{"compound": "single Ar atom inserted into amorphous Ta₂N", "system": "in one cell, at the highest saddle of the easiest endless path, with nearby atoms Ta 2.42, Ta 2.44, Ta 2.51, N 2.58, N 2.59, N 2.61, Ta 2.72, Ta 3.01, Ta 3.01 Å away, without zero-point energy", "method": "DFT-r2SCAN", "remark": "not checked against measurements; for H in metallic glasses such barriers are mostly above the measured ones; a learned potential made the glass", "activation energy for permeation per atom, referenced to gaseous Ar [eV]": 9.01}
{"compound": "single N atom inserted into amorphous Ti₃₅Si₂₂N₄₃", "system": "mean over cells, without zero-point energy", "method": "PBEsol on rescaled r2SCAN geometries", "remark": "not checked against measurements; exchange with the host's own atoms wasn't searched, and may be easier; for H in metallic glasses such barriers are mostly above the measured ones; a learned potential made the glass", "permeation activation energy (per atom, referenced to gas-phase N₂) [eV]": 0.29}
{"compound": "an extra Ar atom in amorphous Ru50Ta50", "system": "in one cell, at the highest saddle of the easiest endless path, with nearby atoms Ru 2.33, Ru 2.45, Ta 2.45, Ta 2.54, Ta 2.71, Ta 3.03 Å away, without zero-point energy", "method": "DFT-r2SCAN", "remark": "not checked against measurements; the chain of hops may not join up in DFT; for H in metallic glasses such barriers are mostly above the measured ones; a learned potential made the glass", "activation energy for permeation per atom, referenced to gaseous Ar [eV]": 8.94, "Ea for diffusion [eV]": 2.60}
{"compound": "single H atom inserted into amorphous Ti₄₇N₃₃O₂₀", "system": "in one cell, at the highest saddle of the easiest endless path, with nearby atoms Ti 1.92, Ti 2.11, O 2.17, Ti 2.27, Ti 2.45 Å away, without zero-point energy", "method": "RPBE on rescaled r2SCAN geometries", "remark": "not checked against measurements; for H in metallic glasses such barriers are mostly above the measured ones; a learned potential made the glass", "permeation activation energy (per atom, referenced to gas-phase H₂) [eV]": 1.32, "Ea for diffusion [eV]": 1.59}
{"compound": "an extra Cl atom in amorphous W4N", "system": "in one cell, at the highest saddle of the easiest endless path, with nearby atoms W 2.33, W 2.39, W 2.47, W 2.52, N 2.60, W 2.71, W 2.97 Å away, without zero-point energy", "method": "RPBE on rescaled r2SCAN geometries", "remark": "not checked against measurements; an unconverged hop may be higher; for H in metallic glasses such barriers are mostly above the measured ones; a learned potential made the glass", "permeation activation energy (per atom, referenced to gas-phase Cl₂) [eV]": 4.41}
{"compound": "single S atom inserted into amorphous Ti₃₅Al₁₅N₅₀", "system": "in one cell, at the highest saddle of the easiest endless path, with nearby atoms Al 2.25, Al 2.33, Ti 2.34, Ti 2.58, Ti 2.79 Å away, without zero-point energy", "method": "PBEsol on rescaled r2SCAN geometries", "remark": "not checked against measurements; one hop may have a higher saddle; for H in metallic glasses such barriers are mostly above the measured ones; a learned potential made the glass", "per-atom permeation barrier with respect to gaseous triplet S₂ [eV]": 0.59}
{"compound": "single O atom inserted into amorphous Ni₅₅W₄₅", "system": "in one cell, at the highest saddle of the easiest endless path, with nearby atoms Ni 1.85, W 2.01, W 2.10, W 2.25 Å away, without zero-point energy", "method": "PBEsol on rescaled r2SCAN geometries", "remark": "not checked against measurements; a cell of the glass isn't fully settled; the settled glass's own saddles weren't calculated, which makes the barrier unsure; for H in metallic glasses such barriers are mostly above the measured ones; a learned potential made the glass", "per-atom permeation barrier with respect to gaseous triplet O₂ [eV]": -0.51}
{"compound": "an extra H atom in amorphous W4N", "system": "mean over cells, without zero-point energy", "method": "DFT-r2SCAN", "remark": "not checked against measurements; for H in metallic glasses such barriers are mostly above the measured ones; a learned potential made the glass", "permeation activation energy (per atom, referenced to gas-phase H₂) [eV]": 0.71, "Ea for diffusion [eV]": 0.94}
{"compound": "single B atom inserted into amorphous Ti₃₅Al₁₅N₅₀", "system": "in one cell, at the highest saddle of the easiest endless path, with nearby atoms N 1.43, N 1.44, Ti 2.23, Ti 2.33, Ti 2.53 Å away, without zero-point energy", "method": "DFT-r2SCAN", "remark": "not checked against measurements; a cell of the glass isn't fully settled; the settled glass's own saddles weren't calculated, which makes the barrier unsure; for H in metallic glasses such barriers are mostly above the measured ones; a learned potential made the glass", "activation energy for B permeation per atom, with respect to α-rhombohedral B [eV]": 2.27}
{"compound": "single He atom inserted into amorphous Ti₄₂Si₈N₅₀", "system": "in one cell, at the highest saddle of the easiest endless path, with nearby atoms Ti 1.96, N 2.17, N 2.25 Å away, without zero-point energy", "method": "RPBE on rescaled r2SCAN geometries", "remark": "not checked against measurements; a cell of the glass isn't fully settled; the settled glass's own saddles weren't calculated, which makes the barrier unsure; for H in metallic glasses such barriers are mostly above the measured ones; a learned potential made the glass", "activation energy for permeation per atom, referenced to gaseous He [eV]": 2.02}
{"compound": "single C atom inserted into amorphous Mo₂C", "system": "in one cell, at the highest saddle of the easiest endless path, with nearby atoms C 1.41, Mo 2.02, Mo 2.11, Mo 2.22, Mo 2.32, Mo 2.46 Å away, without zero-point energy", "method": "RPBE on rescaled r2SCAN geometries", "remark": "not checked against measurements; exchange with the host's own atoms wasn't searched, and may be easier; for H in metallic glasses such barriers are mostly above the measured ones; a learned potential made the glass", "Ea,perm per atom (diamond reference) [eV]": 2.26}
{"compound": "single O atom inserted into amorphous Ti₆₀Ni₄₀", "system": "mean over cells, without zero-point energy", "method": "PBEsol on rescaled r2SCAN geometries", "remark": "not checked against measurements; for H in metallic glasses such barriers are mostly above the measured ones; a learned potential made the glass", "per-atom permeation barrier with respect to gaseous triplet O₂ [eV]": -3.53, "Ea for diffusion [eV]": 2.21}
{"compound": "single He atom inserted into amorphous Ru₅₀Ta₅₀", "system": "in one cell, at the highest saddle of the easiest endless path, with nearby atoms Ta 2.00, Ta 2.01, Ta 2.25, Ta 2.36, Ta 2.53 Å away, without zero-point energy", "method": "PBEsol on rescaled r2SCAN geometries", "remark": "not checked against measurements; for H in metallic glasses such barriers are mostly above the measured ones; a learned potential made the glass", "activation energy for permeation per atom, referenced to gaseous He [eV]": 3.94, "Ea for diffusion [eV]": 1.17}
{"compound": "single B atom inserted into amorphous Ti₆₀Ni₄₀", "system": "in one cell, at the highest saddle of the easiest endless path, with nearby atoms Ni 1.88, Ni 1.93, Ti 2.17, Ti 2.23, Ti 2.25, Ti 2.41 Å away, without zero-point energy", "method": "RPBE on rescaled r2SCAN geometries", "remark": "not checked against measurements; the chain of hops may not join up in DFT; a learned potential made the glass", "activation energy for B permeation per atom, with respect to α-rhombohedral B [eV]": 0.35}
{"compound": "single Ar atom inserted into amorphous Ti₃₅Al₁₅N₅₀", "system": "in one cell, at the highest saddle of the easiest endless path, with nearby atoms Ti 2.32, N 2.44, Al 2.51, N 2.52, N 2.57, Ti 2.59, Al 2.61 Å away, without zero-point energy", "method": "RPBE on rescaled r2SCAN geometries", "remark": "not checked against measurements; a cell of the glass isn't fully settled; the settled glass's own saddles weren't calculated, which makes the barrier unsure; an unconverged hop may be higher; for H in metallic glasses such barriers are mostly above the measured ones; a learned potential made the glass", "activation energy for permeation per atom, referenced to gaseous Ar [eV]": 7.31}
{"compound": "single F atom inserted into amorphous Ta₇₅Si₂₅", "system": "mean over cells, without zero-point energy", "method": "DFT-r2SCAN", "remark": "not checked against measurements; for H in metallic glasses such barriers are mostly above the measured ones; a learned potential made the glass", "permeation activation energy (per atom, referenced to gas-phase F₂) [eV]": -0.86}
{"compound": "single Cl atom inserted into amorphous W₆₄B₂₀N₁₆", "system": "mean over cells, without zero-point energy", "method": "PBEsol on rescaled r2SCAN geometries", "remark": "not checked against measurements; an unconverged hop may be higher; leaves out a cell with no converged saddle; for H in metallic glasses such barriers are mostly above the measured ones; a learned potential made the glass", "permeation activation energy (per atom, referenced to gas-phase Cl₂) [eV]": 4.72}
{"compound": "single B atom inserted into amorphous WN", "system": "in one cell, at the highest saddle of the easiest endless path, with nearby atoms N 1.43, W 2.11, W 2.43, W 2.55, W 2.59, W 2.69 Å away, without zero-point energy", "method": "DFT-r2SCAN", "remark": "not checked against measurements; one hop may have a higher saddle; an unconverged hop may be higher; for H in metallic glasses such barriers are mostly above the measured ones; a learned potential made the glass", "activation energy for B permeation per atom, with respect to α-rhombohedral B [eV]": 2.04}
{"compound": "single O atom inserted into amorphous Ru₄₆W₂₈N₂₆", "system": "mean over cells, without zero-point energy", "method": "RPBE on rescaled r2SCAN geometries", "remark": "not checked against measurements; leaves out a cell with no converged saddle; for H in metallic glasses such barriers are mostly above the measured ones; a learned potential made the glass", "per-atom permeation barrier with respect to gaseous triplet O₂ [eV]": 0.27}